{"compound": "CuInSiO4", "space_group": "Imma", "system": "Bi substituting for Si, 1 in 6", "method": "GGA-PBEsol", "net spin magnetization integrated over the cell [μB]": 1, "max. atomic spin moment m_s [μB]": 0.346}
{"compound": "MgHgZn2Te4", "space_group": "I-4", "system": "Ga replacing Zn (site 1 of 2), substituted fraction x = 1/8", "method": "r²SCAN", "remark": "doubtful", "net spin magnetization integrated over the cell [μB]": 0.250, "max. atomic spin moment m_s [μB]": 0.049}
{"compound": "SrCaHf2O6", "space_group": "Imm2", "system": "Nb substituting for Hf, 1 in 6", "method": "r2SCAN+rVV10", "net spin magnetization integrated over the cell [μB]": 1, "max. atomic spin moment m_s [μB]": 0.509}
{"compound": "In5P2Sb3", "space_group": "Cm", "system": "neutral Sb-on-In antisite defect (site 3 of 5), 40-atom supercell", "method": "GGA-PBEsol", "remark": "doubtful", "net spin magnetization integrated over the cell [μB]": 0.221, "max. atomic spin moment m_s [μB]": 0.049}
{"compound": "ZnTe", "space_group": "P6_422", "system": "Nb replacing Zn, substituted fraction x = 1/12", "method": "PBEsol+SOC", "net spin magnetization integrated over the cell [μB]": 2.989, "max. atomic spin moment m_s [μB]": 1.762, "max. abs. orbital moment on a single atom [μB]": 0.027}
{"compound": "HfTeHI", "space_group": "R3m", "system": "neutral I-site vacancy, 28-atom supercell", "method": "TASK", "net spin magnetization integrated over the cell [μB]": 1, "max. atomic spin moment m_s [μB]": 0.130}
{"compound": "Nb2MoVS8", "space_group": "Pmm2", "system": "neutral S vacancy (next to 2 Mo and 1 Nb), 24-atom cell", "method": "HSEsol", "net spin magnetization integrated over the cell [μB]": 4.22, "max. atomic spin moment m_s [μB]": 1.401}
{"compound": "rhombohedral BiFeO3", "system": "Cr replacing Bi, substituted fraction x = 1/8", "method": "r²SCAN", "net spin magnetization integrated over the cell [μB]": 3, "max. atomic spin moment m_s [μB]": 3.881}
{"compound": "α-quartz GeO2", "system": "Cd replacing Ge, substituted fraction x = 1/9", "method": "r²SCAN", "net spin magnetization integrated over the cell [μB]": 2, "max. atomic spin moment m_s [μB]": 0.716}
{"compound": "Ga2S2Te", "space_group": "I4_1md", "system": "Sb replacing Te, substituted fraction x = 1/8", "method": "r2SCAN+D3(BJ)", "net spin magnetization integrated over the cell [μB]": 1, "max. atomic spin moment m_s [μB]": 0.374}
{"compound": "Cd2SnBr6", "space_group": "C2/m", "system": "neutral Br-site vacancy (next to 1 Cd and 2 Sn), 36-atom supercell", "method": "rVV10", "net spin magnetization integrated over the cell [μB]": 1, "max. atomic spin moment m_s [μB]": 0.203}
{"compound": "HfSnPtS6", "system": "Bi replacing Pt in a sheet, substituted fraction x = 1/4", "method": "DFT-LDA", "remark": "doubtful: the moment doesn't fit the electron count, so bands are partly filled on this k-mesh", "net spin magnetization integrated over the cell [μB]": 0.500, "max. atomic spin moment m_s [μB]": 0.044}
{"compound": "Rb5RaK4Cu2Sb4", "space_group": "Cm", "system": "middle pair", "method": "r²SCAN", "remark": "doubtful: the moment doesn't fit the electron count, so bands are partly filled on this k-mesh", "net spin magnetization integrated over the cell [μB]": 1.415, "max. atomic spin moment m_s [μB]": 0.054}
{"compound": "Ga4PAsSb2", "space_group": "Pmm2", "system": "neutral Ga-on-P antisite defect, 32-atom supercell", "method": "GGA-PBEsol", "remark": "doubtful", "net spin magnetization integrated over the cell [μB]": 0.295, "max. atomic spin moment m_s [μB]": 0.035}
{"compound": "pyrochlore Ca2Sb2O7", "system": "neutral Sb-site vacancy, 44-atom supercell", "method": "r²SCAN", "net spin magnetization integrated over the cell [μB]": 5, "max. atomic spin moment m_s [μB]": 0.546}
{"compound": "HfS3", "space_group": "P2_1/m", "system": "Ru replacing S (site 2 of 3), 8.33% Ru doping", "method": "rVV10", "net spin magnetization integrated over the cell [μB]": 2, "max. atomic spin moment m_s [μB]": 1.128}
{"compound": "NaMgAsO4", "space_group": "I-4", "system": "Si substituting for As, 1 in 5", "method": "GGA-PBEsol", "net spin magnetization integrated over the cell [μB]": 1, "max. atomic spin moment m_s [μB]": 0.199}
{"compound": "BeCdO2", "space_group": "I-42d", "system": "N replacing O, 3.12% N doping", "method": "r2SCAN+D3(BJ)", "net spin magnetization integrated over the cell [μB]": 1, "max. atomic spin moment m_s [μB]": 0.531}
{"compound": "Np4SO3", "space_group": "Pm-3m", "system": "Ta substituting for Np (next to 4 O and 2 S), 6.25% Ta", "method": "HSE", "net spin magnetization integrated over the cell [μB]": 60.96, "max. atomic spin moment m_s [μB]": 3.472}
{"compound": "Sr2CaPbTe4", "space_group": "P2/m", "system": "neutral Pb-site vacancy, 32-atom supercell", "method": "GGA-PBEsol", "remark": "doubtful: the moment doesn't fit the electron count, so bands are partly filled on this k-mesh", "net spin magnetization integrated over the cell [μB]": 1, "max. atomic spin moment m_s [μB]": 0.053}
{"compound": "InGa2TeSe2", "space_group": "P3m1", "system": "P replacing Te (site 2 of 2), substituted fraction x = 1/8", "method": "PBEsol+D3(BJ)", "remark": "doubtful", "net spin magnetization integrated over the cell [μB]": 0.001, "max. atomic spin moment m_s [μB]": 0.000}
{"compound": "stannite Cu2CdSiTe4", "space_group": "I-42m", "system": "Bi replacing Cd, substituted fraction x = 1/4", "method": "r2SCAN+rVV10", "remark": "doubtful", "net spin magnetization integrated over the cell [μB]": 0.290, "max. atomic spin moment m_s [μB]": 0.085}
{"compound": "In7PAs4Sb2", "space_group": "R3m", "system": "neutral In-site vacancy (site 3 of 7), 42-atom supercell", "method": "r²SCAN", "remark": "doubtful", "net spin magnetization integrated over the cell [μB]": 0.000, "max. atomic spin moment m_s [μB]": 0.000}
{"compound": "YCd2SbO6", "space_group": "R3", "system": "neutral Y-site vacancy, 40-atom supercell", "method": "GGA-PBEsol", "net spin magnetization integrated over the cell [μB]": 3, "max. atomic spin moment m_s [μB]": 0.248}
{"compound": "Rb5NaO2Te", "space_group": "P4/mmm", "system": "neutral Te-on-Na antisite, 36-atom cell", "method": "GGA-PBEsol", "net spin magnetization integrated over the cell [μB]": 1, "max. atomic spin moment m_s [μB]": 0.240}
{"compound": "Mg5Zn3O8", "space_group": "I4/mmm", "system": "Al substituting for Mg (site 2 of 2), 1 in 10", "method": "GGA-PBEsol", "remark": "doubtful", "net spin magnetization integrated over the cell [μB]": 0.210, "max. atomic spin moment m_s [μB]": 0.029}
{"compound": "K2Li2SSe", "space_group": "P4mm", "system": "P substituting for S, 1 in 4", "method": "r2SCAN+rVV10", "net spin magnetization integrated over the cell [μB]": 1, "max. atomic spin moment m_s [μB]": 0.504}
{"compound": "cubic Hf3N4", "space_group": "I-43d", "system": "Ir replacing Hf, substituted fraction x = 1/12", "method": "r2SCAN+rVV10", "net spin magnetization integrated over the cell [μB]": 1, "max. atomic spin moment m_s [μB]": 0.408}
{"compound": "ilmenite-type NiTiO3", "system": "Mo replacing Ti, 7.14% Mo doping", "method": "r²SCAN", "remark": "not the ground state; doubtful", "net spin magnetization integrated over the cell [μB]": 26, "max. atomic spin moment m_s [μB]": 1.658}
{"compound": "CsCrP2S7", "space_group": "C2", "system": "Cl replacing S (site 1 of 4), substituted fraction x = 1/28", "method": "DFT-LDA", "net spin magnetization integrated over the cell [μB]": 11, "max. atomic spin moment m_s [μB]": 3.141}
{"compound": "MoZnInF6", "space_group": "P312", "system": "neutral F vacancy, 27-atom cell", "method": "GGA-PBEsol", "remark": "doubtful", "net spin magnetization integrated over the cell [μB]": 10}
{"compound": "InCrBF6", "space_group": "P1", "system": "O replacing F (site 4 of 6), 4.17% O doping", "method": "r2SCAN+rVV10", "net spin magnetization integrated over the cell [μB]": 15, "max. atomic spin moment m_s [μB]": 3.169}